compound & system & method & remark & NQCC C_Q for ²H [MHz] & electric field gradient asymmetry parameter \\
\hline
a-InGaZnO4 (low density, 5.53 g/cc) & H atom (neighbours In at 1.81 Å (which has 5 O), In at 2.04 Å (5 O); nearest O at 2.44 and 2.50 Å) at interstitial H (charge -1; as H on metal; nearest metals In at 1.8 Å, In at 2.0 Å, In at 3.3 Å, Zn at 3.4 Å and Ga at 3.4 Å) & LAK on r²SCAN geometries & such values missed their lab check, which had only other elements; a learned potential made the glass; usually not the lowest form at this charge & 0.051 & 0.46 \\